Formula & Case & Theory & Remark & Segregation energy relative to a substitutional site in bulk Al$_3$Sc (negative = favorable segregation) [eV] \\
\hline
substitutional Cu on the Sc site at the Σ5 (210)[001] symmetric tilt grain boundary in L1₂-ordered Al$_3$Sc & segregation site: most open Sc, boundary area per solute atom = 1.12 nm² & r2SCAN & not checked against measurements; the solute relaxes over 1 Å off that site & -0.85 \\